First-principles data

Zr2Rh3Pd3 (Pmmm), compare: mixture by LDA against the same mixture relaxed again -> LDA energy relative to the mixture of competing phases 38 meV/atom
monoclinic scandium zirconium oxide Sc6Zr2O (#12), compare: mixture by LDA against the same mixture relaxed again -> LDA energy relative to the mixture of competing phases 11 meV/atom
hexagonal yttrium germanide Y2Ge (#189), compare: mixture by LDA against the same mixture relaxed again -> LDA energy relative to the mixture of competing phases 80 meV/atom
Ta4MoC4 (I4/m), compare: mixture by LDA against the same mixture relaxed again -> LDA energy relative to the mixture of competing phases -8 meV/atom
LiSr2Zn (Amm2), compare: mixture by LDA against the same mixture relaxed again -> LDA energy relative to the mixture of competing phases 57 meV/atom
orthorhombic Pd5Sn2 intermetallic (#72), compare: mixture by LDA against the same mixture relaxed again -> LDA energy relative to the mixture of competing phases 31 meV/atom
monoclinic Ge23O44(CO4) (#5), compare: mixture by LDA against the same mixture relaxed again -> LDA energy relative to the mixture of competing phases 151 meV/atom
MoRhP (Pnma), compare: mixture by LDA against the same mixture relaxed again -> LDA energy relative to the mixture of competing phases -22 meV/atom
half-Heusler ScAuSn (F-43m), compare: mixture by LDA against the same mixture relaxed again -> LDA energy relative to the mixture of competing phases -129 meV/atom
Ruddlesden-Popper distrontium iridium tetroxide, compare: mixture by LDA against the same mixture relaxed again -> LDA energy relative to the mixture of competing phases -6 meV/atom
monoclinic Li3BaAg intermetallic (#11), compare: mixture by LDA against the same mixture relaxed again -> LDA energy relative to the mixture of competing phases 18 meV/atom
orthorhombic lanthanum nickel silicide La3Ni4Si4 (#71), compare: mixture by LDA against the same mixture relaxed again -> LDA energy relative to the mixture of competing phases 12 meV/atom
hexagonal tantalum aluminum carbide Ta5Al3C (#193), compare: mixture by LDA against the same mixture relaxed again -> LDA energy relative to the mixture of competing phases 40 meV/atom
Ce4Ni3Pt (Pmm2), compare: mixture by LDA against the same mixture relaxed again -> LDA energy relative to the mixture of competing phases 184 meV/atom